When InGe2Bi in I-42d (compare: elements) is calculated with DFT (PBEsol), the band gap in PBEsol is 0.00 eV.
When L12 Ni3Ge in Pm-3m (compare: elements) is calculated with DFT (PBEsol), the band gap in PBEsol is 0.00 eV.
When Zr3GeN in Cmcm (compare: mixture) is calculated with DFT (PBEsol), the band gap in PBEsol is 0.00 eV.
When CaSc2O4 in Pnma (compare: mixture) is calculated with DFT (PBEsol), the band gap in PBEsol is 3.44 eV.
When Mo2BC in Cmcm (compare: mixture) is calculated with DFT (PBEsol), the band gap in PBEsol is 0.00 eV. In the lab, it shows a band gap of 0 eV (a metal, no gap).
We ran DFT (PBEsol) on Ta5Al3C (tantalum aluminum carbide) in P6_3/mcm (compare: mixture) and found that its band gap in PBEsol is 0.00 eV.
When Pr3CuSi2 in Pnma (compare: elements) is calculated with DFT (PBEsol) (remark: 4f levels left out), the band gap in PBEsol is 0.00 eV.
We ran DFT (PBEsol) on Gd3AlO6 (gadolinium aluminum oxide) in Cmc2_1 (compare: mixture) and found that its band gap in PBEsol is 3.26 eV.
When V3CAs in Cmcm (compare: mixture) is calculated with DFT (PBEsol), the band gap in PBEsol is 0.00 eV.
When Ti5MoN6 (titanium molybdenum nitride) in C2/m (compare: mixture) is calculated with DFT (PBEsol), the band gap in PBEsol is 0.00 eV.
We ran DFT (PBEsol) on the Hf-Ni-Rh compound Hf4NiRh in F-43m (compare: elements) and found that its band gap in PBEsol is 0.00 eV.
We ran DFT (PBEsol) on the Ti-Cu compound TiCu2 in Cmcm (compare: mixture) and found that its band gap in PBEsol is 0.00 eV.